First-principles data

According to r2SCAN+rVV10, barium calcium arsenide (BaCa5As4) (space group C2/m, #12) has an elastic constant C11 of 30.7 GPa, an elastic constant C12 of 38.7 GPa, an elastic constant C13 of 12.4 GPa, an elastic constant C22 of 82.6 GPa, an elastic constant C23 of 26.4 GPa and an elastic constant C33 of 103 GPa.

At the r2SCAN+rVV10 level, C6H14Cl2CuN6O4 (space group P2_1/c, #14) shows a magnetic moment of 0.03 μ_B/atom.

At the DFT (r2SCAN) level, scandium cobalt arsenide (Sc2CoAs2) (space group P6_3/mmc, #194) shows an average Bader charge of Sc of 1.61 e, an average Bader charge of Co of -0.33 e and an average Bader charge of As of -1.44 e.

According to r2SCAN+rVV10, C18H11F (space group P2_1, #4) has a heat of formation of 0.06 eV atom⁻¹.

According to r2SCAN+rVV10, magnesium mercury chloride (MgHg2Cl6) (space group P-1, #2) has a n(Hg 5d) per atom summed over filled states of 9.9, a band center ε_5d − E_VBM of occupied Hg states of -5.30 eV, a n(Cl 3p) per atom summed over filled states of 5.6 and a band center ε_3p − E_VBM of occupied Cl states of -1.77 eV.

At the hybrid DFT (HSE06) level, FeCo2 (space group Cmmm) shows a theoretical band gap Eg of 0.00 eV.

At the DFT (r2SCAN) level, barium titanium oxide (Ba4Ti11O26) (space group P1, #1) shows an elastic constant C45 of -0.5 GPa, an elastic constant C46 of -0.1 GPa and an elastic constant C56 of -8.6 GPa.

At the r2SCAN+rVV10 level, Rb2MnSiTe4 (space group I-42m, #121) shows a mean Rb Bader volume of 26.9 Å3, a mean Mn Bader volume of 17.4 Å3, a mean Si Bader volume of 16.3 Å3 and a mean Te Bader volume of 45.8 Å3.